Computed values

| compound | symmetry | theory | calculated band gap [eV] |
|---|---|---|---|
| beta-FeSe | P4/nmm, No. 129 | OFR2 | 0.0 |